DFT results

[r2SCAN+SOC] Ru3Pt in Imm2 (remark: doubtful: it includes the strain energy of another functional's geometry): E_f = 0.1 eV per atom
[r2SCAN+rVV10] monoclinic ZrSnS4 in P2/m, two-dimensional crystal, 3 layers: VBM depth below vacuum = 6.9 eV
[HSE06@PBE] orthorhombic Cd3SeS2 (110) in Cmc2_1, 12.6 Å film: VBM depth below vacuum = 6.6 eV
[DFT-LDA] orthorhombic BaCu3O4 in Cmmm, neutral Cu-site vacancy (site 2 of 2), 32-atom cell: average outward relaxation of the first-neighbor shell around the defect = 0.206 Å, maximum atomic displacement in the host lattice = 0.233 Å
[DFT-LDA] rhombohedral InGaO3 (0001) in R-3, 14.0 Å film: electron affinity = 4.6 eV
[GGA-PBEsol] wurtzite GaP in P63mc: E_f = -0.4 eV per atom [experimental value: GaP (zincblende, F-43m): formation enthalpy = -102.5 kJ/mol (300 K)]
[MACE-MPA-0 (machine-learned potential)] NaAg3Ge2S6 in P1 (remark: doubtful: the cell and its end members may not have kept one structure): E_mix (ref. Ag2GeS3 and Na2GeS3, both Cmc21) = 3.149 meV atom⁻¹
[EAM (force field)] cubic NiCu (110) in Pm-3m, 9.8 Å film: surface energy σ = 2.5 J m⁻²
[PBEsol+D3(BJ)] BiSbTe3 in R3m, sheet, 1 layer: VBM depth below vacuum = 5.1 eV
[GGA-PBE] NiZnSe2 in R-3m, under -1.6% of biaxial strain in the (0001) plane ({111} on the underlying cubic axes): electronic density of states near the Fermi level (within about 0.4 eV) = 0.606 states/eV per atom
[GGA-PBE] fluorite-type NiSi2 (110), 7.7 Å film: E_vac − EF = 4.6 eV [experimental value: NiSi2 (Fm-3m): work function = 5.03 eV]
[GGA-PBEsol] rhombohedral MgSiO3 in R3c: hole conductivity effective mass (directional harmonic mean) = 1.759 m_0, Voigt–Reuss–Hill shear modulus = 149.3 GPa, Young's modulus (Voigt–Reuss–Hill average) = 369.2 GPa, elastic stiffness constant C11 = 475.5 GPa, elastic stiffness constant C12 = 158.9 GPa [experimental value: MgSiO3 (bridgmanite, Pnma): shear modulus = 184.2 GPa; MgSiO3 (phase not stated): Young's modulus = 90 GPa (ceramic)]